First-principles data

Task: estimate the HSE06 hybrid DFT result for substitutional Pt on the Er site at the Er3Si5(11-21)/Si(001) interface (1.69×10¹⁴ per cm²) (remark: another sort of site lies lower; an idealized interface; the same calculation in r2SCAN failed its lab check).
Answer: energy difference (Si site in the 3rd atomic plane of Er3Si5 minus main interface site) -0.80 eV, energy of the dopant on an interfacial Er site with respect to the main interface site 0.00 eV and energy for Er-site substitution in the Er3Si5 interior with respect to the main interfacial site 0.48 eV

Task: estimate the r2SCAN meta-GGA result for Sb impurity on the Si site at the interface between C54-phase TiSi2(311) and Si(111) (1.3×10¹⁴ per cm²) (remark: the contact is strongly strained; an idealized interface; this method failed its lab check).
Answer: relative energy when substituting for Si in the bulk-like region of Si (main interface site = 0) 0.86 eV, substitutional dopant energy in the sixth silicon atomic layer from the interface, referenced to the primary interface site 0.75 eV, E_rel (substitutional, Si atomic layer 3, main interface site = 0) 0.28 eV, energy at the substitutional site in the second Si atomic layer relative to the main interface site 0.00 eV, energy difference ΔE for Si-site substitution in the first Si atomic layer, measured from the main interface site 0.20 eV and E_bulk − E_interface for a substitutional dopant on the Si site of C54-TiSi2, with E_interface taken at the main interface site 0.51 eV

Q: What does HSE06 hybrid DFT give for Ti dopant on the interfacial Ni site of the NiSi2(001)/Si(001) contact (1.69×10¹⁴ per cm²) (remark: another sort of site lies lower; an idealized interface; the same calculation in r2SCAN failed its lab check)?
A: The energy on the Ni site in the first atomic layer of NiSi2 relative to the main interface site is 0.00 eV, the energy change on moving the impurity from the main interface site to the Si site in the second atomic layer of NiSi2 is -1.38 eV and the energy for Ni-site substitution in the NiSi2 interior with respect to the main interfacial site is -0.18 eV.

Task: estimate the r2SCAN meta-GGA result for NiAl(001)/GaAs(001) heterojunction with Mg replacing Ga at the interface (1.56×10¹⁴ per cm²) (remark: a lone dopant may differ; an idealized interface; this method failed its lab check on Si and Ge).
Answer: energy for Ga-site substitution in the GaAs interior with respect to the main interfacial site 0.95 eV, energy change on moving the dopant from the main interface site to the Ga site in the sixth atomic layer on the GaAs side 0.81 eV, E(Ga site, 4th atomic layer of GaAs) − E(main interface site) 0.67 eV and energy change on moving the impurity from the main interface site to the Ga site in the second atomic layer of GaAs 0.00 eV

Task: estimate the r2SCAN meta-GGA result for Be_Ga at the interface of Al(001) with As-terminated GaAs(001) (1.56×10¹⁴ per cm²) (remark: an idealized interface; this method failed its lab check on Si and Ge).
Answer: energy for Ga-site substitution in the GaAs interior with respect to the main interfacial site 0.40 eV, energy change on moving the dopant from the main interface site to the Ga site in the sixth atomic layer on the GaAs side 0.27 eV, E(Ga site, 4th atomic layer of GaAs) − E(main interface site) 0.14 eV and energy change on moving the impurity from the main interface site to the Ga site in the second atomic layer of GaAs 0.00 eV

Q: What does r2SCAN meta-GGA give for CoSi2(001)/Si0.5Ge0.5(001) heterojunction with Mo replacing Co at the interface (1.62×10¹⁴ per cm²) (remark: the contact is strongly strained; a lone dopant may differ; an idealized interface; this method failed its lab check)?
A: The energy difference (Co site in the 3rd atomic plane of CoSi2 minus main interface site) is 0.00 eV and the energy for Co-site substitution in the CoSi2 interior with respect to the main interfacial site is 0.10 eV.

Q: What does HSE06 hybrid DFT give for H interstitial at the Ti(0001)/4H-SiC(0001) interface (3.05×10¹⁴ per cm²) (remark: the contact is strongly strained; an idealized interface; the same calculation in r2SCAN failed its lab check on Si and Ge)?
A: The energy change on moving from the main interface site to an interstitial site in the interface is 0.00 eV and the interstitial site energy in the bulk-like region of Ti, referenced to the main interfacial site is 0.12 eV.

Task: estimate the HSE06 hybrid DFT result for the Si/Si0.75Ge0.25(001) heterojunction with Cu incorporated interstitially at the interface (1.66×10¹⁴ per cm²) (remark: the alloy is an ordered stand-in).
Answer: energy change on moving from the main interface site to an interstitial site in the interior of Si0.75Ge0.25 0.08 eV, energy change on moving from the main interface site to an interstitial site in the interface 0.00 eV and interstitial site energy in the bulk-like region of Si, referenced to the main interfacial site 0.02 eV

Q: What does r2SCAN meta-GGA give for Se in place of Ge or Si at the interface of Ge on Si(111) (1.95×10¹⁴ per cm²)?
A: The relative energy when substituting for Si in the bulk-like region of Si (main interface site = 0) is -0.02 eV, the substitutional dopant energy in the sixth silicon atomic layer from the interface, referenced to the primary interface site is -0.02 eV, the E_rel (substitutional, Si atomic layer 3, main interface site = 0) is 0.00 eV, the energy at the substitutional site in the second Si atomic layer relative to the main interface site is 0.03 eV, the energy difference ΔE for Si-site substitution in the first Si atomic layer, measured from the main interface site is 0.07 eV and the energy difference ΔE for Ge-site substitution in the first Ge atomic layer, measured from the main interface site is 0.09 eV.

Task: estimate the r2SCAN meta-GGA result for In in place of Al or Ga at the interface of Al0.25Ga0.75As on GaAs(001) (1.56×10¹⁴ per cm²).
Answer: energy for Ga-site substitution in the Al0.25Ga0.75As interior with respect to the main interfacial site 0.00 eV and energy for Al-site substitution in the Al0.25Ga0.75As interior with respect to the main interfacial site 0.04 eV

Task: estimate the HSE06 hybrid DFT result for fluorine on an interstitial interface site of a NiSi(212) film on Si(001) (1.69×10¹⁴ per cm²) (remark: another sort of site lies lower; the contact is strongly strained; a lone dopant may differ; an idealized interface; the same calculation in r2SCAN failed its lab check).
Answer: interstitial site energy in the bulk-like region of Si, referenced to the main interfacial site 1.62 eV, energy change on moving from the main interface site to an interstitial site in the interface 0.00 eV and energy change on moving from the main interface site to an interstitial site in the interior of NiSi 3.29 eV

Q: What does r2SCAN meta-GGA give for the B-for-Ge or B-for-Si substitution at the heterointerface of SiO2 on (001)-oriented Si0.75Ge0.25 (1.66×10¹⁴ per cm²) (remark: energies inside the insulator are largely the cost of charging the slab; an idealized interface; this method failed its lab check)?
A: The energy on the Si site in the first atomic layer of Si0.75Ge0.25 relative to the main interface site is 0.63 eV, the energy for Si-site substitution in the SiO2 interior with respect to the main interfacial site is 3.34 eV, the energy for O-site substitution in the SiO2 interior with respect to the main interfacial site is 2.75 eV and the energy change on moving from the main interface site to an interstitial site in the interior of SiO2 is 2.79 eV.

Q: What does r2SCAN meta-GGA give for boron substituting for germanium at the Al(001)/Ge(001) interface (1.55×10¹⁴ per cm²) (remark: an idealized interface; this method failed its lab check)?
A: The relative energy when substituting for Ge in the bulk-like region of Ge (main interface site = 0) is 0.35 eV, the substitutional dopant energy in the sixth germanium atomic layer from the interface, referenced to the primary interface site is 0.21 eV, the E_rel (substitutional, Ge atomic layer 3, main interface site = 0) is 0.00 eV, the energy at the substitutional site in the second Ge atomic layer relative to the main interface site is 0.26 eV, the energy difference ΔE for Ge-site substitution in the first Ge atomic layer, measured from the main interface site is 0.29 eV and the interstitial site energy in the bulk-like region of Al, referenced to the main interfacial site is 0.66 eV.

Q: What does HSE06 hybrid DFT give for Si→Sn substitution at the WSi2(110)/Si(111) junction interface (1.95×10¹⁴ per cm²) (remark: the contact is strongly strained; an idealized interface; the same calculation in r2SCAN failed its lab check)?
A: The relative energy when substituting for Si in the bulk-like region of Si (main interface site = 0) is 0.30 eV, the E_rel (substitutional, Si atomic layer 3, main interface site = 0) is 0.17 eV, the energy at the substitutional site in the second Si atomic layer relative to the main interface site is 0.00 eV and the energy for Si-site substitution in the WSi2 interior with respect to the main interfacial site is 2.42 eV.

Task: estimate the HSE06 hybrid DFT result for Y_Ti substitutional defect at the Si(111)/C49-TiSi2(131) interface (1.3×10¹⁴ per cm²) (remark: an idealized interface; the same calculation in r2SCAN failed its lab check).
Answer: ΔE (Ti-substitutional, 1st atomic layer of C49-TiSi2, vs. main interface site) 0.00 eV and E(X_Ti, bulk C49-TiSi2) − E(main interface site) 1.61 eV

Task: estimate the r2SCAN meta-GGA result for Sn in place of Si at the interface of C49-TiSi2(010) on Si(001) (1.69×10¹⁴ per cm²) (remark: the contact is strongly strained; an idealized interface; this method failed its lab check).
Answer: E(X_Si, bulk C49-TiSi2) − E(main interface site) 1.55 eV

Q: What does r2SCAN meta-GGA give for Sb in place of Si at the interface of Ti5Si3(10-11) on Si(001) (1.69×10¹⁴ per cm²) (remark: the contact is strongly strained; an idealized interface; this method failed its lab check)?
A: The energy for Si-site substitution in the Ti5Si3 interior with respect to the main interfacial site is 0.47 eV.

Q: What does HSE06 hybrid DFT give for magnesium incorporated on aluminum, gallium or indium sites at the interface between In0.5Al0.5As and the In0.5Ga0.5As(001) substrate (1.44×10¹⁴ per cm²)?
A: The energy for Ga-site substitution in the In0.5Ga0.5As interior with respect to the main interfacial site is -0.03 eV, the E(Ga site, 4th atomic layer of In0.5Ga0.5As) − E(main interface site) is 0.00 eV, the energy change on moving the impurity from the main interface site to the Ga site in the second atomic layer of In0.5Ga0.5As is 0.00 eV and the energy for Al-site substitution in the In0.5Al0.5As interior with respect to the main interfacial site is 0.11 eV.

Q: What does r2SCAN meta-GGA give for the P-for-Ge or P-for-Si substitution at the heterointerface of SiO2 on (001)-oriented Si0.75Ge0.25 (1.66×10¹⁴ per cm²) (remark: a nearly equal site gives another shift; energies inside the oxide are probably several eV too high; an idealized interface; this method failed its lab check)?
A: The energy for Ge-site substitution in the Si0.75Ge0.25 interior with respect to the main interfacial site is 0.06 eV, the energy for Si-site substitution in the Si0.75Ge0.25 interior with respect to the main interfacial site is 0.13 eV, the energy change on moving the dopant from the main interface site to the Ge site in the sixth atomic layer on the Si0.75Ge0.25 side is 0.10 eV, the energy difference (Ge site in the 3rd atomic plane of Si0.75Ge0.25 minus main interface site) is 0.22 eV, the energy change on moving the impurity from the main interface site to the Si site in the second atomic layer of Si0.75Ge0.25 is 0.00 eV and the energy change on moving the impurity from the main interface site to the Ge site in the second atomic layer of Si0.75Ge0.25 is 0.01 eV.

Q: What does HSE06 hybrid DFT give for S in place of As at the interface of Ag(110) on GaAs(110) (2.2×10¹⁴ per cm²) (remark: a lone dopant may differ; an idealized interface; the same calculation in r2SCAN failed its lab check on Si and Ge)?
A: The energy for As-site substitution in the GaAs interior with respect to the main interfacial site is 1.23 eV, the energy change on moving the impurity from the main interface site to the As site in the second atomic layer of GaAs is 0.16 eV and the energy on the As site in the first atomic layer of GaAs relative to the main interface site is 0.00 eV.

Task: estimate the HSE06 hybrid DFT result for In in place of Si at the interface of SiO2 on Si(001), rough model (1.69×10¹⁴ per cm²) (remark: energies inside the insulator are largely the cost of charging the slab; an idealized interface; this method failed its lab check).
Answer: relative energy when substituting for Si in the bulk-like region of Si (main interface site = 0) 0.48 eV and E_rel (substitutional, Si atomic layer 3, main interface site = 0) 0.00 eV

Task: estimate the r2SCAN meta-GGA result for lanthanum replacing nickel at the NiSi0.5Ge0.5(010)-on-Si0.5Ge0.5(001) interface (1.62×10¹⁴ per cm²) (remark: another sort of site lies lower; a nearly equal site gives another shift; an idealized interface; this method failed its lab check).
Answer: energy of the dopant on an interfacial Ni site with respect to the main interface site 0.04 eV, energy change on moving the impurity from the main interface site to the Ge site in the second atomic layer of NiSi0.5Ge0.5 -1.14 eV, energy change on moving the impurity from the main interface site to the Ni site in the second atomic layer of NiSi0.5Ge0.5 0.00 eV, energy for Ge-site substitution in the NiSi0.5Ge0.5 interior with respect to the main interfacial site 0.86 eV and energy for Ni-site substitution in the NiSi0.5Ge0.5 interior with respect to the main interfacial site 2.21 eV

Q: What does r2SCAN meta-GGA give for NiSi2(111)/Si(111) interface (type B) with interstitial O (1.95×10¹⁴ per cm²) (remark: an idealized interface; this method failed its lab check)?
A: The interstitial site energy in the bulk-like region of Si, referenced to the main interfacial site is -0.11 eV, the energy change on moving from the main interface site to an interstitial site in the interface is 0.00 eV and the energy change on moving from the main interface site to an interstitial site in the interior of NiSi2 is 1.40 eV.

Task: estimate the HSE06 hybrid DFT result for H as an interstitial at the interface of ZrB2(0001) on GaN(0001) (2.85×10¹⁴ per cm²) (remark: a lone dopant may differ; an idealized interface; the same calculation in r2SCAN failed its lab check on Si and Ge).
Answer: energy change on moving from the main interface site to an interstitial site in the interface 0.00 eV and energy change on moving from the main interface site to an interstitial site in the interior of ZrB2 1.88 eV

Task: estimate the r2SCAN meta-GGA result for substitutional Mo on the Ti site at the TiSi(010)/Si(110) interface (1.59×10¹⁴ per cm²) (remark: the contact is strongly strained; an idealized interface; this method failed its lab check).
Answer: interstitial site energy in the bulk-like region of Si, referenced to the main interfacial site 3.10 eV, energy change on moving the impurity from the main interface site to the Ti site in the second atomic layer of TiSi 0.00 eV, energy difference (Ti site in the 3rd atomic plane of TiSi minus main interface site) 0.11 eV and energy for Ti-site substitution in the TiSi interior with respect to the main interfacial site 0.29 eV

Task: estimate the HSE06 hybrid DFT result for P in place of Si at the interface of ZrSi2(010) on Si(001) (1.69×10¹⁴ per cm²) (remark: the contact is strongly strained; an idealized interface; the same calculation in r2SCAN failed its lab check).
Answer: relative energy when substituting for Si in the bulk-like region of Si (main interface site = 0) 0.71 eV, E_rel (substitutional, Si atomic layer 3, main interface site = 0) 0.42 eV, energy difference ΔE for Si-site substitution in the first Si atomic layer, measured from the main interface site 0.03 eV, energy difference (Si site in the 3rd atomic plane of ZrSi2 minus main interface site) 0.00 eV and energy for Si-site substitution in the ZrSi2 interior with respect to the main interfacial site 0.00 eV

Q: What does r2SCAN meta-GGA give for Si→Te substitution at the PtSi(110)/Si(111) junction interface (1.3×10¹⁴ per cm²) (remark: an idealized interface; this method failed its lab check)?
A: The relative energy when substituting for Si in the bulk-like region of Si (main interface site = 0) is 2.06 eV, the substitutional dopant energy in the sixth silicon atomic layer from the interface, referenced to the primary interface site is 1.97 eV, the E_rel (substitutional, Si atomic layer 3, main interface site = 0) is 1.70 eV, the energy difference ΔE for Si-site substitution in the first Si atomic layer, measured from the main interface site is 0.81 eV, the energy on the Si site in the first atomic layer of PtSi relative to the main interface site is 0.00 eV and the energy for Si-site substitution in the PtSi interior with respect to the main interfacial site is 2.40 eV.

Task: estimate the HSE06 hybrid DFT result for substitutional S on the Si site at the CoSi2(001)/Si(001) interface with half an atomic plane of Co (1.69×10¹⁴ per cm²) (remark: another sort of site lies lower; the contact is strongly strained; a lone dopant may differ; an idealized interface; the same calculation in r2SCAN failed its lab check).
Answer: relative energy when substituting for Si in the bulk-like region of Si (main interface site = 0) 1.77 eV, E_rel (substitutional, Si atomic layer 3, main interface site = 0) 0.85 eV, energy change on moving from the main interface site to an interstitial site in the interface 0.01 eV, energy change on moving the impurity from the main interface site to the Si site in the second atomic layer of CoSi2 0.00 eV and energy for Si-site substitution in the CoSi2 interior with respect to the main interfacial site 0.94 eV

Task: estimate the r2SCAN meta-GGA result for chlorine on an interstitial interface site of a TiSi(101) film on Si(001) (1.69×10¹⁴ per cm²) (remark: another sort of site lies lower; a lone dopant may differ; an idealized interface; this method failed its lab check).
Answer: interstitial site energy in the bulk-like region of Si, referenced to the main interfacial site 1.35 eV, energy change on moving from the main interface site to an interstitial site in the interface 0.00 eV, energy on the Si site in the first atomic layer of TiSi relative to the main interface site -1.27 eV, energy change on moving from the main interface site to an interstitial site in the interior of TiSi 2.34 eV and energy for Si-site substitution in the TiSi interior with respect to the main interfacial site 0.24 eV

Q: What does r2SCAN meta-GGA give for substitutional Al on the Ge/Si site at the CoSi2(001)/Si0.5Ge0.5(001) interface (1.62×10¹⁴ per cm²) (remark: the contact is strongly strained; an idealized interface; this method failed its lab check)?
A: The energy for Ge-site substitution in the Si0.5Ge0.5 interior with respect to the main interfacial site is 1.03 eV, the energy for Si-site substitution in the Si0.5Ge0.5 interior with respect to the main interfacial site is 0.99 eV, the energy change on moving the impurity from the main interface site to the Si site in the 7th atomic layer of Si0.5Ge0.5 is 0.95 eV, the energy difference (Si site in the 3rd atomic plane of Si0.5Ge0.5 minus main interface site) is 0.84 eV, the energy on the Si site in the first atomic layer of Si0.5Ge0.5 relative to the main interface site is 0.76 eV and the energy change on moving the impurity from the main interface site to the Si site in the second atomic layer of CoSi2 is 0.00 eV.

Q: What does r2SCAN meta-GGA give for the Se-for-Ge or Se-for-Si substitution at the heterointerface of SiO2 on (001)-oriented Si0.5Ge0.5 (1.62×10¹⁴ per cm²) (remark: another sort of site lies lower; energies inside the oxide are probably several eV too high; a lone dopant may differ; an idealized interface; this method failed its lab check)?
A: The energy change on moving the impurity from the main interface site to the Si site in the second atomic layer of Si0.5Ge0.5 is 0.00 eV, the energy on the Si site in the first atomic layer of Si0.5Ge0.5 relative to the main interface site is 2.78 eV, the energy of the dopant on an interfacial O site with respect to the main interface site is -1.53 eV, the energy for Si-site substitution in the SiO2 interior with respect to the main interfacial site is 7.67 eV and the energy for O-site substitution in the SiO2 interior with respect to the main interfacial site is -1.32 eV.

Q: What does r2SCAN meta-GGA give for Cl as an interstitial at the interface of NiGe(212) on Ge(001) (1.55×10¹⁴ per cm²) (remark: another sort of site lies lower; the contact is strongly strained; an idealized interface; this method failed its lab check)?
A: The interstitial site energy in the bulk-like region of Ge, referenced to the main interfacial site is 2.08 eV, the energy change on moving from the main interface site to an interstitial site in the interface is 0.00 eV, the energy of the dopant on an interfacial Ge site with respect to the main interface site is 0.07 eV, the energy for Ge-site substitution in the NiGe interior with respect to the main interfacial site is 1.37 eV and the energy change on moving from the main interface site to an interstitial site in the interior of NiGe is 3.16 eV.